{"formula": "monoclinic hafnia", "sg": "P21/c", "case": "complex of a Zr-on-Hf substitution and a W-on-Hf substitution (Zr_Hf–W_Hf), charge +1, spin 1/2, about C1 symmetry, nucleus: O with 1 W at 1.91 Å and 2 Hf at 2.15 to 2.19 Å, 1.91 Å from the atom with the most spin", "xc": "r2SCAN on HSE06 geometries", "remark": "in a test radical the isotropic part was over 25% off the all-electron value", "a_iso(¹⁷O) [MHz]": -0.09, "electron–nuclear dipolar coupling constant T for ¹⁷O (A∥ = A_iso + 2T) [MHz]": -5.77}
{"formula": "alpha-aluminum oxide", "sg": "R-3c", "case": "Ag-on-Al substitution (Ag_Al), charge +1, spin 1/2, about C1 symmetry, nucleus: O with 4 Al at 1.84 to 2.01 Å, 4.22 Å from the atom with the most spin", "xc": "PBEsol on HSE06 geometries", "a_iso(¹⁷O) [MHz]": -5.90, "electron–nuclear dipolar coupling constant T for ¹⁷O (A∥ = A_iso + 2T) [MHz]": -3.85, "¹⁷O nuclear quadrupole coupling e²Qq/h [MHz]": 2.02, "net unpaired spin inside the atomic Voronoi polyhedron [electrons]": 0.023}
{"formula": "monoclinic ZrO2", "sg": "P21/c", "case": "Al on Zr's site next to Sc on Zr's site, charge -1, spin 1/2, about C1 symmetry, nucleus: O with 1 Al at 2.05 Å, 1 Zr at 2.31 Å and 1 Sc at 2.37 Å, with the most spin", "xc": "HSE06", "remark": "this charge is never the stable one", "a_iso(¹⁷O) [MHz]": -48.8, "electron–nuclear dipolar coupling constant T for ¹⁷O (A∥ = A_iso + 2T) [MHz]": -131, "¹⁷O nuclear quadrupole coupling e²Qq/h [MHz]": -15.1, "electric field gradient asymmetry parameter": 0.27, "net unpaired spin inside the atomic Voronoi polyhedron [electrons]": 0.905, "l = 0 projected spin population in the atom's PAW sphere [electrons]": 0.013}